formula, space group, functional, remark, direction-averaged hole mass mh (harmonic mean) [m_0]
Na2LaSbTe4, No. 10, DFT (LDA), -, 0.279
RbNbI6, No. 148, DFT-PBEsol, doubtful, 0.473
CdTiTeO6, No. 149, OFR2, doubtful, 1.847
Cs2SrSn2Se4, No. 12, r²SCAN+D3(BJ)-ATM, -, 0.607
CuP2BiSe6, No. 148, vdW-DF-cx, -, 1.001
Li2GeS3, No. 44, DFT-HSE06, -, 1.029
MgZn4S4Te, No. 160, r²SCAN+rVV10+SOC, -, 0.289
CaCdV2O7, No. 5, DFT-r2SCAN, doubtful: two programs disagree under PBEsol, 3.287
Ca3SeC3, P-6m2, r²SCAN+D3(BJ)-ATM, -, 0.659
GaB5N6, P-62m, LAK, doubtful, 0.991
LaCrCl5F, No. 107, r²SCAN+rVV10, doubtful, 3.491
In4Se3S, No. 10, r²SCAN+D3(BJ), -, 0.261